Ta incorporated on the Hf sublattice adjacent to Ga incorporated on the Hf sublattice in HfZrO4 (HZO) in Pc (polar orthorhombic phase, Hf and Zr in alternate (001) planes, charge +1, spin 1/2, about C1 symmetry, nucleus: O with 2 Zr at 2.04 to 2.15 Å and 1 Hf at 2.14 Å, 2.83 Å from the atom with the most spin) was studied in HSE06 (remark: a lower, rearranged state exists), where its isotropic ¹⁷O hyperfine coupling a equals -3.35 MHz, its axial ¹⁷O hyperfine coupling b (A∥ = a + 2b) equals -2.86 MHz, its quadrupole coupling eQVzz/h of ¹⁷O equals 2.14 MHz, its field-gradient asymmetry η equals 0.65, its net spin on the atom (in its Voronoi cell) equals 0.014 electrons and its net s spin on the atom (in its PAW sphere) equals 0.001 electrons. Within HSE06, Ti incorporated on the Hf sublattice adjacent to N incorporated on the O sublattice in baddeleyite-type hafnium oxide (charge 0, spin 1/2, on the O site with 3 Hf at a mean 2.08 Å, about C1 symmetry, nucleus: O with 3 Hf at 2.04 to 2.14 Å, 2.8 Å from the atom with the most spin) (remark: this charge is never the stable one) is found to have an isotropic ¹⁷O hyperfine coupling a of -6.10 MHz, an axial ¹⁷O hyperfine coupling b (A∥ = a + 2b) of -4.02 MHz, a quadrupole coupling eQVzz/h of ¹⁷O of -0.66 MHz, a field-gradient asymmetry η of 0.79, a net spin on the atom (in its Voronoi cell) of 0.023 electrons and a net s spin on the atom (in its PAW sphere) of 0.001 electrons. Y incorporated on the Al sublattice adjacent to Y incorporated on the Al sublattice in sapphire (alumina) (charge +2, spin 1, about C1 symmetry, nucleus: O with 3 Al at 1.85 to 1.90 Å and 1 Y at 2.15 Å, 2.28 Å from the atom with the most spin) was studied in HSE06, where its isotropic ¹⁷O hyperfine coupling a equals -16.0 MHz, its axial ¹⁷O hyperfine coupling b (A∥ = a + 2b) equals -13.2 MHz, its quadrupole coupling eQVzz/h of ¹⁷O equals -2.08 MHz, its field-gradient asymmetry η equals 0.70, its net spin on the atom (in its Voronoi cell) equals 0.150 electrons and its net s spin on the atom (in its PAW sphere) equals 0.005 electrons. Within PBEsol on HSE06 geometries, Ti incorporated on the Zr sublattice adjacent to Mg incorporated on the Zr sublattice in monoclinic zirconia in P21/c (charge -1, spin 1/2, about C1 symmetry, nucleus: O with 3 Zr at 2.06 to 2.22 Å, 2.62 Å from the atom with the most spin) (remark: this charge is never the stable one) is found to have an isotropic ¹⁷O hyperfine coupling a of -10.7 MHz, an axial ¹⁷O hyperfine coupling b (A∥ = a + 2b) of -16.3 MHz and a net spin on the atom (in its Voronoi cell) of 0.105 electrons. Within DD-PBE0 on HSE06 geometries, Ca incorporated on the Ga sublattice adjacent to C incorporated on the O sublattice in beta-gallium oxide (charge 0, spin 1/2, on the O site with 3 Ga at a mean 1.91 Å and the Ga site with 6 O at a mean 2.00 Å, about C1 symmetry, nucleus: O with 3 Ga at 1.84 to 1.91 Å, 2.93 Å from the atom with the most spin) is found to have an isotropic ¹⁷O hyperfine coupling a of -20.4 MHz, an axial ¹⁷O hyperfine coupling b (A∥ = a + 2b) of -4.34 MHz, a quadrupole coupling eQVzz/h of ¹⁷O of 6.58 MHz and a net spin on the atom (in its Voronoi cell) of 0.026 electrons.